Simulation summary

La$_2$TaNbN$_4$ (P$\bar{6}$m2), using the Sc$_2$TaNbN$_4$ cell parameters by PBE → density of states within about 0.2 eV of the Fermi level 0.080 states/eV per atom
AuIn (Cmmm) by PW91 → density of states within about 0.2 eV of the Fermi level 0.413 states/eV per atom, mean Fermi velocity 9.036 10⁵ m/s
La2GaAl2As (Imm2) by PBEsol → density of states within about 0.2 eV of the Fermi level 0.234 states/eV per atom
ordered GaP$_{0.5}$Sb$_{0.5}$ (P4/mmm) by WC → density of states within about 0.2 eV of the Fermi level 0.533 states/eV per atom, mean Fermi velocity 8.150 10⁵ m/s
HfPtS$_4$ (P$\bar{4}$m2) by PBE → density of states within about 0.2 eV of the Fermi level 0.505 states/eV per atom
MoCr$_2$ (Fd$\bar{3}$m) by PBE → density of states within about 0.2 eV of the Fermi level 1.596 states/eV per atom
CsCl-type ScAl, +2.4% (001) biaxial strain by LDA → density of states within about 0.2 eV of the Fermi level 0.411 states/eV per atom, mean Fermi velocity 4.283 10⁵ m/s, energy relative to the unstrained cell 4.501 meV/atom, mean in-plane stress, positive in tension 1.793 GPa
In$_4$AlN$_4$As (Imm2) by rSCAN → density of states within about 0.2 eV of the Fermi level 0.130 states/eV per atom
Na$_5$NiSO$_2$ (P4/mmm) by r2SCAN (remark: doubtful: the average over energy may be far from the value at the Fermi level itself, and can even change the other way) → density of states within about 0.2 eV of the Fermi level 0.616 states/eV per atom
Fe (Fm$\bar{3}$m) by PBE (remark: doubtful) → density of states within about 0.2 eV of the Fermi level 1.643 states/eV per atom, mean Fermi velocity 3.702 10⁵ m/s, shear modulus (Hill average) 173.3 GPa, Young's modulus (Hill average) 432.0 GPa, elastic constant C11 424.9 GPa, elastic constant C12 213.8 GPa [expt.: Fe (Im-3m): Young's modulus = 210 GPa (welded); Fe (α, Im-3m): shear modulus = 80 GPa (298 K)]
NbMo$_3$N$_4$ (P2/m), uniaxial strain ε = -1.5% along [001] by PBEsol → density of states within about 0.2 eV of the Fermi level 0.462 states/eV per atom, energy relative to the unstrained cell 5.209 meV/atom, uniaxial stress, positive in tension -11.13 GPa
Ru$_4$HfNbSi$_4$ (P4/mmm) by BLYP → density of states within about 0.2 eV of the Fermi level 0.651 states/eV per atom